Simulation summary

AlU3O6(OH)6 (#148)
functional: r²SCAN+U
formation energy per atom: -2.45 eV per atom

CaSn2F6 (#84)
functional: PBE
formation energy per atom: -2.77 eV per atom